First-principles data

bare Ru(0001), surface Ru atom (bonded to 9 Ru, and to Si of the adsorbate; level with the adsorbate-free surface's top heavy atom) beside the adsorbed product of the step SiMe3(NMe2) → SiMe3* + NMe2*, coverage 0.99 per nm²; r2SCAN ΔSCF on r2SCAN+rVV10 geometries (remark: its lab check passed, but had no case like this; the product may have lower forms); Ru 3d5/2 CLS in the initial-state approximation, relative to the substrate peak -0.41 eV; final-state (screening) contribution to the Ru 3d5/2 binding energy shift from the substrate line -0.02 eV